Calculated properties

Crystal	Space group	Method	V/N [Å³/atom]
I<sub>2</sub>NbSe<sub>2</sub>	C2/m	r2SCAN+rVV10	30